InZnPd4Sc2 in R-3m, rhombohedral was studied in r2SCAN meta-GGA, where its cell parameter a equals 4.540 Å, its c-axis lattice parameter equals 22.33 Å, its D_calc equals 8.696 g/cc, its avg. NN distance r_NN equals 2.711 Å and its closest atom–atom distance equals 2.690 Å.

A substitutional copper impurity at the nickel site (site 1 of 5) in Ni12CoFe3 in P4/mmm, tetragonal (8.33% Cu) was studied in r2SCAN meta-GGA, where its cell parameter a equals 3.537 Å, its average bond length at the dopant site (12 nearest neighbors) equals 2.493 Å and its volume change per atom equals 0.707 %.

Within r2SCAN meta-GGA, a substitutional gallium impurity at the zinc site in ordered Mg0.5Zn0.5TlF3 in Fm-3m, cubic (1 in 4) is found to have a cell parameter a of 8.220 Å, an average bond length at the dopant site (6 nearest neighbors) of 1.953 Å and a volume change per atom of 0.731 %.

Within r2SCAN meta-GGA, Zn4Cd2S3Te3 in P3m1, trigonal is found to have a cell parameter a of 4.172 Å and a c-axis lattice parameter of 20.63 Å.

Au5Ni3 in Cmmm, orthorhombic was studied in r2SCAN meta-GGA, where its cell parameter a equals 7.385 Å, its cell parameter along the b axis equals 8.154 Å and its c-axis lattice parameter equals 3.984 Å.

Within r2SCAN meta-GGA, Ca2RhAgN in P4/mmm is found to have a cell parameter a of 5.024 Å and a c-axis lattice parameter of 3.792 Å.

Sc2RuAgC in P4/mmm was studied in r2SCAN meta-GGA, where its cell parameter a equals 4.580 Å and its c-axis lattice parameter equals 3.867 Å.

ordered LiTa0.5Nb0.5O3 in Pmm2, orthorhombic was studied in r2SCAN meta-GGA, where its cell parameter a equals 3.909 Å, its cell parameter along the b axis equals 7.819 Å and its c-axis lattice parameter equals 4.068 Å.

In substituting for Ga in Mg2Ir5GaB2 in P4/mbm (1 in 4) was studied in r2SCAN meta-GGA, where its cell parameter a equals 9.454 Å, its c-axis lattice parameter equals 2.938 Å, its average bond length at the dopant site (8 nearest neighbors) equals 2.666 Å and its volume change per atom equals 1.592 %.

ordered InGaS0.5Te2.5 in Cm, monoclinic was studied in r2SCAN meta-GGA, where its cell parameter a equals 14.13 Å, its cell parameter along the b axis equals 4.204 Å and its c-axis lattice parameter equals 12.26 Å.

A substitutional titanium impurity at the vanadium site (site 1 of 2) in V3Zr3C in Fd-3m, cubic (1 in 12) was studied in r2SCAN meta-GGA, where its cell parameter a equals 12.26 Å, its average bond length at the dopant site (6 nearest neighbors) equals 2.706 Å and its volume change per atom equals 0.986 %.

Y6CoI10 in P-1 was studied in r2SCAN meta-GGA, where its cell parameter a equals 7.669 Å, its cell parameter along the b axis equals 9.563 Å and its c-axis lattice parameter equals 9.637 Å.